Crystal, Case, Functional, Remark, Result
V_O + N near the interface of a-Al2O3 on a-InGaZnO4, 2.0 Å into the amorphous Al2O3 from interface 1, HSE06, one site in one model; a lower state of another sort isn't counted; a lower structure may be missing; the defect moves or rebonds away from this site; includes a wider rearrangement of the stack; an unsure charge correction; not checked against measurements, binding energy (positive if bound) relative to a free N atom (Fermi level at the VBM of amorphous InGaZnO4) 8.58 eV; binding energy (positive if bound) relative to a free N atom (Fermi level at mid-gap of amorphous InGaZnO4) 4.65 eV
nitrogen-decorated oxygen vacancy close to the a-Al2O3/bixbyite-In2O3(001) interface, 1.2 Å into the amorphous Al2O3 from interface 1, HISS, one site in one model; a lower structure may be missing; the passivant doesn't stay bonded at the defect; includes a wider rearrangement of the stack; not checked against measurements, binding energy (positive if bound) relative to a free N atom (Fermi level at the VBM of bixbyite In2O3) 7.62 eV
V_O + N near the interface of a-HfO2 on a-SiO2, 2.0 Å into the amorphous HfO2 from interface 1, r²SCAN, one site in one model; the defect moves or rebonds away from this site; a lower structure may be missing; the passivant doesn't stay bonded at the defect; an unsure charge correction; not checked against measurements, binding energy (positive if bound) relative to a free N atom (Fermi level at the VBM of amorphous HfO2) 2.84 eV
an O vacancy with added N near the interface of SiO2 on Si(001) (model 3), 0.3 Å into the Si from interface 1, HISS, one site in one model; not checked against measurements, binding energy (positive if bound) relative to a free N atom (charge 0 before and after) 5.45 eV; binding energy (positive if bound) relative to a free N atom (Fermi level at the CBM of Si) 6.34 eV